HSE06 hybrid DFT predicts that C$_8$H$_{24}$Cl$_6$N$_2$Re (Fm$\bar{3}$m) has a computed E$_g$ of 3.30 eV.
HSE06 hybrid DFT predicts that C14H12CuN8S2 (C2/c) has a computed E$_g$ of 3.25 eV.
r2SCAN meta-GGA gives Co$_7$Al$_3$ (C2/m) a computed E$_g$ of 0.00 eV.
r2SCAN meta-GGA predicts that BaRh$_2$In$_2$ (Fddd) has a computed E$_g$ of 0.00 eV.
HSE06 hybrid DFT gives Cu$_2$NiO$_2$ (C2/c) a computed E$_g$ of 1.91 eV.
HSE06 hybrid DFT predicts that C$_{12}$H$_{16}$MoO$_7$P (P$\bar{1}$) has a computed E$_g$ of 3.18 eV.
r2SCAN+U+rVV10 gives Tl$_4$CrBr$_7$ (C2/m) a computed E$_g$ of 0.00 eV.
r2SCAN meta-GGA gives La$_3$Pt$_7$Ag$_2$ (R$\bar{3}$m) a computed E$_g$ of 0.00 eV.
HSE06 hybrid DFT gives SrSeO$_3$ (P2$_1$/c) a computed E$_g$ of 5.89 eV.
HSE06 hybrid DFT gives TaNb$_2$O$_7$F (Cmmm) a computed E$_g$ of 3.21 eV.
r2SCAN meta-GGA gives Ca$_3$Rh$_2$P$_2$ (Pbcm) a computed E$_g$ of 0.00 eV.
r2SCAN meta-GGA gives Pt6AgIn8 (R-3) a computed E$_g$ of 0.00 eV.